According to r²SCAN, Ca2ZrSi4O12 (P21/m) has a computed E_gap of 5.62 eV.
At the r2SCAN+rVV10 level, Sr3Bi2Te3 (Pmn21) shows a computed E_gap of 0.06 eV.
According to HSE06, Cs2NaAlF6 (Fm-3m) has a computed E_gap of 9.20 eV.
At the r2SCAN+rVV10 level, Tl2AgSbS4 (C2/c) shows a computed E_gap of 1.77 eV.
According to r2SCAN+D4, (HClO)2(Cl2) (P21/c) has a computed E_gap of 2.82 eV.
At the r²SCAN level, MnRuF6 (P-1) shows a computed E_gap of 0.25 eV.
According to HSEsol, Li2AuSb (F-43m) has a computed E_gap of 0.00 eV.
At the HSE06 level, Sr2OTe (I-42d) shows a computed E_gap of 3.00 eV.
At the G0W0 with spin-orbit coupling level, LuOCl (P4/nmm) shows a computed E_gap of 7.12 eV.
At the HSE06 level, ordered Cs0.5K0.5Sn (C2/c) shows a computed E_gap of 1.13 eV.
At the PBE level, NaMgCoH6 (F-43m) shows a computed E_gap of 2.14 eV.
At the HSE06 level, ZnCr2O4 (Fd-3m) shows a computed E_gap of 4.60 eV.
At the HSEsol level, KCuWS4 (I-4) shows a computed E_gap of 2.28 eV.
At the HSE06 level, Tl3PS6 (P1) shows a computed E_gap of 2.61 eV.
According to HSE06, BiScCl6 (P-6) has a computed E_gap of 3.76 eV.
According to HSE06, InOF (Cmmm) has a computed E_gap of 2.83 eV.
According to GW (G₀W₀@r2SCAN), LiAuF6 (R-3) (start: r²SCAN) has a computed E_gap of 5.99 eV.
At the r2SCANh level, Sillén-type BaBiO2Br shows a computed E_gap of 4.27 eV.
Experimentally, CrSi2 (P6222) has a band gap of 0.35 eV (C40 hexagonal, indirect). According to r²SCAN, hexagonal chromium disilicide has a computed E_gap of 0.57 eV.
According to r²SCAN, ThAu2Ge2 (C2/m) has a computed E_gap of 0.00 eV.
According to HSE06, MnScSb2O6 (P1) has a computed E_gap of 2.49 eV.
At the HSE06 level, Ir2SbAsTe2 (P21) shows a computed E_gap of 1.25 eV.
According to DD-r2SCANH with spin-orbit coupling, CsK2Sc(PO4)2 (P-3m1) has a computed E_gap of 8.38 eV.
According to r2SCAN+rVV10, double perovskite Sr2CrOsO6 (Fm-3m) has a computed E_gap of 0.93 eV.